First-principles data

According to r2SCAN, Ca₃N in P3̄m1 has a net magnetic moment of 0.00 μB/atom.